Simulation summary

* Me-amd adsorbates on Ni<sub>2</sub>Al<sub>3</sub>(10-11) with Al termination, 1.93 nm² cell, Me-amd: N,N'-dimethylacetamidinate: RPBE//rev-vdW-DF2 (remark: not checked against measurements) ΔE<sub>f</sub> per adsorbate at θ = 3.6 nm⁻² (ref. CH<sub>4</sub>(g), NH<sub>3</sub>(g), H<sub>2</sub>(g)) 4.74 eV
* layer of B adatoms on the (100) surface of Rh, surface cell area 1.16 nm²: r²SCAN+rVV10//rev-vdW-DF2 adlayer formation energy per adsorbate at 0.9/nm², with gaseous BH<sub>3</sub> and H<sub>2</sub> as reference states -2.52 eV, adlayer formation energy per adsorbate at 2.6/nm², with gaseous BH<sub>3</sub> and H<sub>2</sub> as reference states -2.51 eV, adlayer formation energy per adsorbate at 5.2/nm², with gaseous BH<sub>3</sub> and H<sub>2</sub> as reference states -2.39 eV, adlayer formation energy per adsorbate at 7.7/nm², with gaseous BH<sub>3</sub> and H<sub>2</sub> as reference states -2.25 eV
* SiH/Ir(100), surface cell area 1.19 nm²: r²SCAN+rVV10//rev-vdW-DF2 (remark: a forced packing, past saturation) adlayer formation energy per adsorbate at 14.3/nm², with gaseous SiH<sub>4</sub> and H<sub>2</sub> as reference states -1.88 eV
* NH adlayer on Al-terminated D0₂₃ ZrAl<sub>3</sub>(110), surface cell area 1.47 nm²: rev-vdW-DF2 (remark: not checked against measurements; the surface itself rearranges) adlayer formation energy per adsorbate at 12.2/nm², with gaseous NH<sub>3</sub> and H<sub>2</sub> as reference states -0.86 eV, adlayer formation energy per adsorbate at 14.3/nm², with gaseous NH<sub>3</sub> and H<sub>2</sub> as reference states -0.75 eV